At the r²SCAN+rVV10 level, Ga₂In₆S₇Se in P1 shows a largest acousto-optic figure of merit for longitudinal sound of 295.49 10⁻¹⁵ s³/kg, a largest Brillouin figure n⁷p²/ρv of 4290 10⁻⁹ m² s/kg, a change of the mean refractive index with pressure of 80.23 10⁻³ per GPa and a largest stress-optic coefficient of 28.89 per TPa. At the r²SCAN+rVV10 level, AlLi₂Mg₁₂O₁₆Sc in P4/mmm shows a largest acousto-optic figure of merit for longitudinal sound of 0.34 10⁻¹⁵ s³/kg, a largest Brillouin figure n⁷p²/ρv of 0 10⁻⁹ m² s/kg, a change of the mean refractive index with pressure of -0.94 10⁻³ per GPa and a largest stress-optic coefficient of 2.48 per TPa. According to r²SCAN+rVV10, CuRbS₃Te in Pmn2₁ has a largest acousto-optic figure of merit for longitudinal sound of 89.40 10⁻¹⁵ s³/kg, a largest Brillouin figure n⁷p²/ρv of 2091 10⁻⁹ m² s/kg, a change of the mean refractive index with pressure of 48.65 10⁻³ per GPa and a largest stress-optic coefficient of 43.4 per TPa. At the r²SCAN+rVV10 level, mercuric iodate in P2₁ shows a largest acousto-optic figure of merit for longitudinal sound of 43.60 10⁻¹⁵ s³/kg, a largest Brillouin figure n⁷p²/ρv of 982 10⁻⁹ m² s/kg, a change of the mean refractive index with pressure of 23.84 10⁻³ per GPa and a largest stress-optic coefficient of 36.71 per TPa. At the r²SCAN+rVV10 level, AsIn₄P₃ in P4̄3m shows a largest acousto-optic figure of merit for longitudinal sound of 64.50 10⁻¹⁵ s³/kg, a largest Brillouin figure n⁷p²/ρv of 1642.8 10⁻⁹ m² s/kg, a change of the mean refractive index with pressure of -27.89 10⁻³ per GPa and a largest stress-optic coefficient of 22.69 per TPa. At the r²SCAN+rVV10 level, Cl₂Cs₂F₂Ge in Fmm2 shows a largest acousto-optic figure of merit for longitudinal sound of 33.40 10⁻¹⁵ s³/kg, a largest Brillouin figure n⁷p²/ρv of 338.7 10⁻⁹ m² s/kg, a change of the mean refractive index with pressure of 31.57 10⁻³ per GPa and a largest stress-optic coefficient of 15.1 per TPa. At the r2SCAN level, AlInO₆Zn₃ in R3m shows a largest acousto-optic figure of merit for longitudinal sound of 1.44 10⁻¹⁵ s³/kg, a largest Brillouin figure n⁷p²/ρv of 28.8 10⁻⁹ m² s/kg, a change of the mean refractive index with pressure of -2.45 10⁻³ per GPa and a largest stress-optic coefficient of 5.07 per TPa. At the r²SCAN+rVV10 level, In4SeS3 in Pm shows a largest acousto-optic figure of merit for longitudinal sound of 501.20 10⁻¹⁵ s³/kg, a largest Brillouin figure n⁷p²/ρv of 6140.6 10⁻⁹ m² s/kg, a change of the mean refractive index with pressure of 97.60 10⁻³ per GPa and a largest stress-optic coefficient of 52.48 per TPa. According to r²SCAN+rVV10, AgBr₆CuHgZn in P222₁ has a largest acousto-optic figure of merit for longitudinal sound of 132.43 10⁻¹⁵ s³/kg, a largest Brillouin figure n⁷p²/ρv of 1561.2 10⁻⁹ m² s/kg, a change of the mean refractive index with pressure of 43.00 10⁻³ per GPa and a largest stress-optic coefficient of 117.3 per TPa. According to r²SCAN+rVV10, As₄Cu₆S₁₂Zn₃ in R3 has a largest acousto-optic figure of merit for longitudinal sound of 9.53 10⁻¹⁵ s³/kg, a largest Brillouin figure n⁷p²/ρv of 1030.8 10⁻⁹ m² s/kg, a change of the mean refractive index with pressure of 7.98 10⁻³ per GPa and a largest stress-optic coefficient of 33.9 per TPa.